Simulation summary

B27 TiSi, (001) surface, 10.0 Å thick / PBE+D2 (remark: doubtful: it includes the strain energy of another functional's geometry) / surface energy 2.85 J/m2
rhombohedral In₂GaAl₂P₅ (space group R3m, No. 160), (11-20) surface, 4.0 Å thick / DFT (PBE) (remark: doubtful: it includes the strain energy of another functional's geometry) / surface energy 0.57 J/m2
zinc-blende GaP (space group F-43m, No. 216), (110) surface, 7.7 Å thick / LDA (VWN) (remark: doubtful: it includes the strain energy of another functional's geometry) / surface energy 0.99 J/m2; vs measured: surface energy = 1.9 J/m² (zinc-blende, (110) face)
cubic BAs (space group F-43m, No. 216), (110) surface, 21.9 Å thick / SCAN (remark: doubtful: it includes the strain energy of another functional's geometry) / surface energy 1.65 J/m2
Y3C2I (space group P-3m1), (11-20) surface, 7.5 Å film / MACE-MPA-0 (machine-learned potential) / surface energy 1.11 J/m2
tetragonal Ti₂CN (space group P4/mmm, No. 123), (110) surface, 6.4 Å thick / PW91 (remark: doubtful: it includes the strain energy of another functional's geometry) / surface energy 1.50 J/m2
monoclinic Al₄PAsSb₂ (space group Cm, No. 8), (010) surface, 6.2 Å thick / r2SCAN meta-GGA / surface energy 0.73 J/m2
CoNiCu (space group I4mm), (110) surface, 3.5 Å film / DFT (PBE) / surface energy 1.98 J/m2